Calculated properties

[DFT-LDA] VTiSr2O6 (P4/mmm), shear strain of +2.25% between the [100] and [001] directions: mean density of states in a window of roughly ±0.2 eV centred on EF = 0.262 states/eV per atom, near-EF spin polarization = 31.28 %, highest spin moment of any atom = 0.459 μB
[GGA-PBE] Hf4Co4Si7 (I4/mmm), +3% isotropic strain within the (001) plane: mean density of states in a window of roughly ±0.4 eV centred on EF = 0.480 states/eV per atom, energy difference ΔE with respect to the unstrained lattice = 31.04 meV per atom, average in-plane stress (tensile positive) = 11.46 GPa
[PBE+U] Al10Ga2Gd3 (Imm2): lattice constant a = 4.170 Å, unit cell dimension b = 12.89 Å, c-axis length = 11.32 Å
[GGA-PBE] Ga3InAs2Sb2 (P3m1): lowest optical phonon frequency at Γ (imaginary shown as negative) = 30.71 cm⁻¹
[PET-OMat-S (machine-learned potential)] Mn3Li2SbO8 (C2/m): volume per atom = 11.4 A^3/atom
[GGA-PBE] CuKBrI (R3m), under an applied pressure of 1.5 GPa (remark: doubtful): c-axis length = 21.59 Å
[PET-OMat-S (machine-learned potential)] Co4WTi (F-43m): volume per atom = 12.1 A^3/atom
[GGA-PBE] V2YLaO6 (P4/mmm) (remark: not the ground state): mean density of states in a window of roughly ±0.2 eV centred on EF = 0.668 states/eV per atom, near-EF spin polarization = 52.42 %
[r²SCAN] BeCdSSe (Pmm2): orientationally averaged effective hole mass (harmonic average) = 0.404 m_e
[GGA-PBEsol] GaIn3Cu4O8 (P-3m1), -0.75% isotropic strain within the (0001) plane: CBM effective mass = 0.47 m_e
[GGA-PBE] Fe6Co (C2/m), +1.6% biaxial strain in the (001) plane: longest Fe bond length in the first coordination shell = 2.507 Å, perpendicular strain ε⊥ along the (001) normal = -1.021 %
[DFT-LDA] SnPbSr6O2 (P4/mmm), [100] axis strained by +2%, remaining dimensions unchanged: energy difference ΔE with respect to the unstrained lattice = 3.040 meV per atom, σ (uniaxial, tension positive) = 1.951 GPa